{"compound": "(010) orthorhombic Nb2AsP surface", "space_group": "Imm2, orthorhombic", "system": "thickness t = 5.1 Å", "method": "DFT-LDA", "remark": "doubtful: it includes the strain energy of another functional's geometry", "surface energy [J/m²]": 2.92}
{"compound": "(110) cubic HgTe surface", "space_group": "F-43m, cubic", "system": "thickness t = 13.8 Å", "method": "DFT-LDA", "remark": "doubtful: it includes the strain energy of another functional's geometry", "surface energy [J/m²]": 0.29}
{"compound": "(001) B1 SiC surface", "system": "thickness t = 16.2 Å", "method": "PW91", "remark": "doubtful: it includes the strain energy of another functional's geometry", "surface energy [J/m²]": 1.25, "experiment": "SiC (hexagonal, P63mc): mean surface energy 3 J/m²"}
{"compound": "(11-20) rhombohedral Zn4CdS5 surface", "space_group": "R3m, rhombohedral", "system": "thickness t = 5.8 Å", "method": "MACE-MPA-0 (machine-learned potential)", "surface energy [J/m²]": 0.40}
{"compound": "Fe3Ge2", "space_group": "P-6m2", "system": "(11-20) surface, 5.9 Å film", "method": "r²SCAN", "remark": "doubtful: it includes the strain energy of another functional's geometry", "surface energy [J/m²]": 1.59}
{"compound": "(110) half-Heusler NiTiSi surface", "system": "thickness t = 7.9 Å", "method": "MACE-MPA-0+D3(BJ) (machine-learned potential)", "surface energy [J/m²]": 2.68}
{"compound": "InAlP2", "space_group": "Cm", "system": "(010) surface, 6.0 Å film", "method": "PBE+D3(BJ)", "remark": "doubtful: it includes the strain energy of another functional's geometry", "surface energy [J/m²]": 0.94}
{"compound": "(001) ε-CoSi surface", "system": "thickness t = 4.4 Å", "method": "GGA-PBEsol", "surface energy [J/m²]": 2.21}